First-principles data

We ran r2SCAN+rVV10 on anatase TiO2 with 1 N for O and 1 interstitial H in 8 formula units (lowest arrangement found, stress-free, space group Cm, the ideal anatase cell's axes a ≤ b) (remark: not checked against measurements) and found that its a is 3.767 Å, its b-axis length is 3.794 Å, its c-axis length is 9.552 Å, its V/Z is 34.13 Å³ and its largest cell-angle deviation Δθ_max from 90° is 0.4 degrees.
When layered hexagonal (held flat) GaN (clamped to the wurtzite phase's (0001) plane at -3% biaxial strain) is calculated with PBEsol (remark: not checked against measurements), the lattice constant a is 3.087 Å and the unit-cell parameter c is 5.885 Å.
We ran r2SCAN on wurtzite Al0.75Sc0.25N with La on 16.7% of the cation sites ((0001) film at +2% biaxial strain, one quasi-random Al28Sc12La8N48 cell) (remark: not checked against measurements) and found that its lattice constant a is 3.437 Å and its unit-cell parameter c is 5.108 Å.
When wurtzite Al0.67Sc0.33N with La on 8.33% of the cation sites (stress-free, one quasi-random Al28Sc16La4N48 cell) is calculated with PBEsol (remark: not checked against measurements), the lattice constant a is 3.333 Å and the unit-cell parameter c is 5.075 Å.